First-principles data

CaSn2Br6 [C2/m], sheet, 1 layer / r²SCAN-L / electron affinity 3.79 eV